thallium silver iron chloride TlAgFe2Cl8 (space group R-3) by r2SCAN+U+rVV10 => calculated energy gap 1.92 eV